Simulation summary

| Formula | Case | Method | Remark | Result |
|---|---|---|---|---|
| atomic H on Al–Co-terminated CoAl(110) in the presence of 13.2 adsorbed Al per nm² | periodic surface cell of 0.91 square nanometres | optB88-vdW//rev-vdW-DF2 | the same calculation in rev-vdW-DF2 missed its lab check on clean surfaces; the surface itself rearranges | E_form (ref. H2(g)) -0.42 eV; ΔE_ads relative to the clean surface (positive = weaker adsorption) 0.26 eV |
| CCCHC(O)CO on the (100) surface of rhodium | - | r2SCAN+rVV10//rev-vdW-DF2 | the same calculation in rev-vdW-DF2 missed its lab check | formation energy (gas-phase references: CH4, H2O, H2) 6.99 eV |
| an O vacancy near the interface of nitrided SiO2 on Si(110) | 0.6 Å into the amorphous SiO2 from interface 1, at a site bonded to 2 Si, Fermi level at the VBM of Si, against O2 molecules | HISS | one site in one model; not checked against measurements | defect formation energy E_f for q = 0 4.61 eV |
| interstitial oxygen near the interface between amorphous HfO2 and the underlying amorphous InGaZnO4 | 0.8 Å into the amorphous InGaZnO4 from interface 2, bonded to 1 Hf + 1 In + 1 O at charge +1, bonded to 1 Ga + 2 Hf at charge -2, Fermi level at the VBM of amorphous InGaZnO4, against O2 molecules | DFT-r2SCAN | one site in one model; includes a wider rearrangement of the stack; not converged with the cell's size; not checked against measurements | defect formation energy E_f for q = -2 3.51 eV |
| cyclo[CCCHCCH(O)CH](ads) on Ir(100) | - | r2SCAN+rVV10//rev-vdW-DF2 | the same calculation in rev-vdW-DF2 missed its lab check | formation energy (gas-phase references: H2O, CH4, H2) 8.24 eV |
| O_i near the SiO2/Si-strained Si0.75Ge0.25(110) interface | 0.3 Å into the amorphous SiO2 from interface 1, bonded to 2 Si at charge 0, Fermi level at the VBM of Si0.75Ge0.25, against O2 molecules | DFT-r2SCAN | one site in one model; the defect moves or rebonds away from this site; not checked against measurements | defect formation energy E_f for q = 0 -3.51 eV |
| N on O's site in amorphous In-Ga oxide (In:Ga = 1:5) | at an O site originally bonded to Ga at 1.86 Å, Ga at 1.89 Å, In at 2.08 Å, Fermi level at the conduction band minimum, against ½N2 and ½O2 | HSE06 (relaxed in HSE06) | a learned potential made the glass; not checked against measurements, and a related check on crystals missed; one site in one model; includes a lasting rearrangement of the glass | E^f (q = +1) 6.76 eV |
| interstitial H near the Si3N4/GaN(1-100) interface | 0.8 Å into the amorphous Si3N4 from interface 2, bonded to 1 N at charge +1, bonded to 1 Ga + 1 Si at charge -1, Fermi level at the VBM of GaN, against H2 molecules | HISS | one site in one model; not checked against measurements | defect formation energy E_f for q = +1 -3.11 eV; defect formation energy E_f for q = 0 2.34 eV; defect formation energy E_f for q = -1 4.61 eV |